First-principles data

DFT (PBEsol) predicts that Ni3Pt2Co2 (space group R3m, rhombohedral) has a formation energy per atom of 0.04 eV/atom.